We ran PET-MAD-S 1.6 (machine-learned potential) on I₃PbRb [Cmcm, no. 63] and found that its formation enthalpy is -1.32 eV per atom.
We ran revTPSS on AsB [Fm3̄m, no. 225] and found that its formation enthalpy is 0.80 eV per atom.
When GaPb3 [Fm-3m] is calculated with DFT-LDA, the formation enthalpy is 0.10 eV per atom.
We ran PET-MAD-S 1.6 (machine-learned potential) on TiPt3Si4 [Pm] and found that its formation enthalpy is -0.61 eV per atom.